| crystal | system | functional | remark | result |
|---|---|---|---|---|
| a free-standing (110) film of 6 cation layers cut from tetragonal (P42/nmc) Hf0.5Zr0.5O2 | indexed on a 3.6 × 3.6 × 5.2 Å cell, Hf and Zr in alternate planes, with 1 HCl taken up on each face per 26 Å² cell | r2SCAN+rVV10 | not checked against measurements; it may have no barrier to the lower form; only metastable | average bond length d_avg between surface OH and its 2 coordinating cations 2.08 Å; average Bader charge per surface OH group with 2 cation neighbors -0.64 e |
| slab model of the monoclinic ZrO2 (-111) surface (P21/c, free-standing, 5 cation layers) | with 1 HCl taken up on each face per 44 Å² cell | r2SCAN+rVV10 | not checked against measurements | average bond length d_avg between surface OH and its 2 coordinating cations 2.17 Å; average Bader charge per surface OH group with 2 cation neighbors -0.69 e |
| slab model of the monoclinic HfO2 (010) surface (P21/c, free-standing, 6 cation layers) | with 1 HF taken up on each face per 26 Å² cell | r2SCAN+rVV10 | not checked against measurements | average bond length d_avg between surface OH and its 2 coordinating cations 2.14 Å; average Bader charge per surface OH group with 2 cation neighbors -0.67 e |
| a free-standing (001) film of 6 cation layers cut from brookite (Pbca) TiO2 | indexed on a 9.2 × 5.4 × 5.1 Å cell, with 5 H2O taken up on each face per 50 Å² cell | r2SCAN+rVV10 | not checked against measurements; some molecules are loosely bound and turn easily; sensitive to the arrangement of H | mean bond distance of OH bridging 2 cations on the side with the higher vacuum level 2.06 Å; mean q_Bader of OH bound to 2 cations (face with higher E_vac) -0.63 e; mean Bader charge of H2O bound to no cations (at the face with the higher vacuum level) 0.00 e; average bond length d of H2O with 1 cation neighbor on the higher-vacuum-level side 2.23 Å; mean QTAIM charge of H2O bonded to 1 cation at the surface with the higher vacuum energy level 0.03 e |